* amorphous InGaZnO4, Ga atom (bonded to 4 O; 2.80 Å from the defect) at interstitial H (charge -1; as H on metal; nearest metals In at 2.1 Å, In at 2.1 Å, Zn at 2.7 Å, Ga at 2.7 Å and In at 2.7 Å): LAK on r²SCAN geometries (remark: such values missed their lab check; a learned potential made the glass; usually not the lowest form at this charge) ⁷¹Ga quadrupolar coupling constant C_Q -13.6 MHz
* aqueous etch step in which water breaks the Si-O bond of the Al-silicate cluster Si(OH)₃-OAl(OH)₂(H₂O) with the aid of H₃PO₄, 3 added explicit waters, c(etchant) = 1 mol/L, along the associative path: PBE0-D3(BJ)/SMD//B3LYP-D4 (remark: this method missed its lab check; in ωB97M-V/SMD it lies below a neighboring minimum, so is no barrier from that side; includes the metal's uptake of water; the metal may hold too few waters; forms with a further bridge, which can be much lower, were left out) Gibbs free energy of the second transition state (H transfer) relative to the separated reactants at 25 °C 40.8 kJ mol⁻¹
* gas-phase dissociation NEtMe2 → CH3N(CH2)CH2CH3 + H, parent molecule: ethyldimethylamine: CCSD(T)//ωB97X-D3(BJ) (remark: not checked against measurements) BDE(0 K) 3.92 eV
* Pca2₁ ZrO₂ with 6.25% La on cation sites, compensated by vacancies on 1.56% of O sites, coherently strained (001) film, +2% biaxial, disorder represented by one Zr₃₀La₂O₆₃ quasirandom cell, single ferroelectric domain, 1-axis long, 3-axis parallel to the fluorite-referenced polarization: DFT (PBEsol) (remark: not checked against measurements) e33 -2.14 C/m2, e31 -2.87 C/m2, e32 -2.15 C/m2, e15 -0.64 C/m2, e24 0.52 C/m2
* amorphous In-Ga-Zn oxide (In:Ga:Zn = 1:2:1), O atom (bonded to 1 In and 2 Ga at 1.83 to 2.18 Å), defect-free, quenched sample 3: HSE06 on r²SCAN geometries (remark: such values missed their lab check; a learned potential made the glass) ¹⁷O quadrupolar coupling constant C_Q 5.51 MHz
* C₂H₄ adsorbed on the Mo(111) surface: RPBE//rev-vdW-DF2 (remark: the same calculation in rev-vdW-DF2 missed its lab check) surface binding energy of the adsorbate, Eb (negative if bound) -0.80 eV, formation energy relative to CH₄(g) and H₂(g) 1.63 eV
* hydroxyl-covered anatase TiO₂(001) with a terminal OH density of 4.7 × 10¹⁴ cm⁻², C atom (in C9H21O3Ti; bonded to 3 H and C; one of 6 alike) of the adsorbed product of the step O-H* + Ti(OiPr)4 → O-Ti(OiPr)3* + iPrOH, adsorption density 0.78 nm⁻²: r²SCAN on r²SCAN+rVV10 geometries (remark: the real surface's full reconstruction is left out; the product may have lower forms) ground-state partial charge on C from Bader analysis -0.06 e, C Bader charge (core-hole state, incl. hole charge) -1.11 e, Bader electron gain ΔN of the adsorbate in response to core ionization (overestimates the transferred charge) 0.11, range (max − min) of C 1s shifts over like atoms in the initial-state approximation 0.26 eV
* Si/C co-substituted wurtzite Al₀.₇₅Sc₀.₂₅N (2.08% of cation sites Si, 2.08% of anion sites C), no applied stress, one SQS realization with cell contents Al₃₅Sc₁₂SiCN₄₇: r²SCAN+rVV10 longitudinal acoustic velocity along c (open circuit) 9.36 km/s
* TiN(100) (clean surface), reaction [C2H6N]* + RuCp2 → C5H5* + [C2H6N]Ru(C5H5) (RuCp2 = bis(cyclopentadienyl)ruthenium) at a full inhibitor layer of bis(dimethylamino)dimethylsilane (bound by SiMe2(NMe2)2 → SiC4H12N* + C2H6N*; 1.1 per nm²), less one molecule per cell,, supercell area of 1.78 nm²: r²SCAN+rVV10 (remark: not checked against measurements; from a constrained structure, not a true saddle) apparent activation energy relative to the separated reactants 3.45 eV, activation barrier relative to the adsorbed state 4.29 eV
* 4H-SiC, fluorine interstitial defect, 4H polytype, charge +1, Cs symmetry, atom: the defect's F, with 1 C and 1 Si as neighbours: PBEsol at r²SCAN's lattice ωE (stiffest axis, all other atoms clamped) 720 cm-1
* MoPt2-type Ni₂V: RPBE (remark: not checked against measurements) total Fermi surface area, summed over both spins 43.6 Å⁻², mean Fermi velocity vF 3.64 ×10⁵ m/s, density of states at the Fermi level 0.962 states/(eV atom)
* (100)-(2×1) Si₀.₅Ge₀.₅ with one H on each dimer atom, etch step (*Ge)(*GeH)(*Si)SiH + H(g) → (*Ge)(*Si)SiH2 + *GeH• (H• breaking the Si-Ge dimer bond, from the Si side), Si site with initial d(Si–H) = 1.49 Å, d(Si–Si) = 2.36 Å, d(Si–Ge) = 2.40, 2.45 Å, 1.22 nm² supercell: r²SCAN+rVV10 (remark: not checked against measurements; one random arrangement of the alloy) reaction energy referenced to the separated reactants -1.48 eV
* Sn(NMe2)4 adsorbed on Ge(100)-(2×1), with one Cl on each dimer atom, coverage 0.78 per nm², reacted: split into SnC6H18N3Cl (with Cl from the surface, unbound) and C2H6N (on Ge), 1 Sn-N bond opened: rev-vdW-DF2//r²SCAN+rVV10 (remark: not checked against measurements; other products may be lower) reactive adsorption energy relative to the gas-phase molecule (negative = exothermic) -1.16 eV
* Nb (space group Im3̄m), free-standing wire, 0.99 nm across and running along [111],, 12 atoms per period: r2SCAN meta-GGA (remark: this method missed its lab check on elements' work functions; the relaxation wasn't fully converged; magnetic here, unlike the bulk, perhaps spuriously) work function 4.05 eV
* H-containing amorphous SiOCN (11 at.% H, simulated as Si₄₀O₄₀N₁₈C₁₀H₁₄), reaction Si-C + HF → Si-F + H-C of one molecule with one Si-C bond, at one 1.98 Å bond picked for a low transition state, with the attacked Si bonded to 2 O, 1 N and 1 C, and the leaving C to 2 H and 2 Si at angles of 97°, 109° and 140° to the bond: transition-state theory on r²SCAN+rVV10 (remark: not checked against measurements; the glass is a bond-switching model; no tunnelling or back reaction) log10 of the pre-exponential factor in s⁻¹ at 25 °C, including the zero-point contribution 14.2, log10 of the rate constant in s⁻¹ from the pre-reaction complex at 400 °C 4.9, log10 per-bond rate (s⁻¹, equilibrated with 1 bar of gas, 400 °C) 2.3, log10 of the pre-exponential factor in s⁻¹ at 400 °C, including the zero-point contribution 13.2, log10 of the rate constant in s⁻¹ from the pre-reaction complex at 900 °C 8.2, log10 per-bond rate (s⁻¹, equilibrated with 1 bar of gas, 900 °C) 3.9
* Zn at the Cu Σ3 (112)[11̄0] symmetric tilt GB (fcc), segregation site: most open Cu, boundary area per solute atom = 0.63 nm²: r2SCAN meta-GGA (remark: this method missed its lab check) segregation energy ΔE_seg from a bulk Cu substitutional site (negative if bound) -0.07 eV
* AlN (space group P63mc), recoiling Al atom, wurtzite structure, bonded to 4 N, 192-atom cell at 0 K, kicked along [-0.7 1 -0.3 0.12], 50° from pointing at a bonded neighbour, on a line that passes 0.8 Å from the Al atom 3.0 Å ahead, one trajectory after a recoil of 39.1 eV: r²SCAN molecular dynamics kinetic energy of the primary knock-on atom at 35.9 fs 0.91 eV, kinetic energy of the primary knock-on atom at 55.24 fs 0.15 eV, kinetic energy of the primary knock-on atom at 82.25 fs 0.40 eV, kinetic energy of the primary knock-on atom at 121.45 fs 0.18 eV, kinetic energy of the primary knock-on atom at 182.73 fs 0.14 eV, kinetic energy of the primary knock-on atom at 270.38 fs 0.18 eV
* amorphous 3:1:1 indium-gallium-zinc oxide, Zn atom (neighbours O at 2.03, 2.03, 2.04 and 2.09 Å; nearest metal Zn at 3.14 Å; 4.59 Å from the defect) at an O vacancy (charge +1; the missing O was bonded to 2 In and 1 Ga; nearest metals Ga at 1.8 Å, In at 2.0 Å, In at 2.9 Å, In at 3.3 Å and Zn at 3.3 Å): LAK on r²SCAN geometries (remark: a learned potential made the glass; this form is never the stable one in HSE06) s-projected atomic spin population (PAW sphere) 0.009 electrons, p spin population ρp inside the atom's PAW sphere 0.006 electrons, d spin density integrated over the atom's PAW sphere 0.002 electrons
* gas-phase reaction BH2(OtBu) → BH(OtBu) + H: r²SCAN-D4//PBE0-D3(BJ) (remark: not checked against measurements) bond dissociation enthalpy, ΔH_298 409.3 kJ mol⁻¹
* amorphous 1:3:2 indium-gallium-zinc oxide, O vacancy (charge +1; the missing O was bonded to 2 Ga and 2 Zn; nearest metals Zn at 1.6 Å, Ga at 1.8 Å, Ga at 2.3 Å, Zn at 2.4 Å and Ga at 3.4 Å): HSE06 hybrid DFT (remark: not checked against measurements; a learned potential made the glass) energy with respect to the mean of the two adjacent charge states (positive means this state is never stable) 0.98 eV
* second intermediate in the aqueous cleavage of the Si-O bond of Si(OH)2-O in the ring Si(OH)2O(Si(OH)2O) (a cluster model of strained SiO2) by water, 3 further explicit waters, in pure water, associative path; at this point: adduct: ωB97M-V/SMD//B3LYP-D4 Wiberg bond order between the central Si and the leaving O 0.37, intrinsic atomic orbital partial charge on the central silicon atom 1.89 e, net atomic charge of the leaving O from IAO population analysis -0.99 e
* metal-insulator-metal stack of monoclinic (010) HfO₂ with (001) TiN electrodes and an additional oxygen dose of 3.7 × 10¹⁴ atoms/cm², O atom (bonded to 4 Hf at 2.05 to 2.22 Å; 2.6 Å from the defect's centre; 4.5 Å into the monoclinic HfO2(010) from the electrode's outer plane) at interstitial O (2.0 Å into the monoclinic HfO2(010) from the electrode's outer plane) in a stack: r²SCAN ΔSCF (remark: atoms' shifts narrowly missed their lab check; one small model of the interface; includes a wider rearrangement of the stack; the shift's zero is unsure by a few tenths of an eV) O 1s binding energy shift referenced to the average in defect-free monoclinic HfO₂(010) at 3–5.5 Å from the metal 0.46 eV
* gas-phase dissociation Pt(MeCp)Me3⁻ (rearranged) → PtMe3⁻ + MeCp: ωB97M-V//ωB97X-D3(BJ) (remark: not checked against measurements) ΔE_diss(0 K) 1.49 eV
* Ti(CH3)Cl2 adsorbed on Al-terminated γ-TiAl(110): r²SCAN+rVV10//rev-vdW-DF2 (remark: the same calculation in rev-vdW-DF2 missed its lab check; the energy of spin polarization is rev-vdW-DF2's; the slab's lower magnetic state isn't used) formation energy taking Ti(s), CH₄(g), HCl(g) and H₂(g) as the reference states -3.74 eV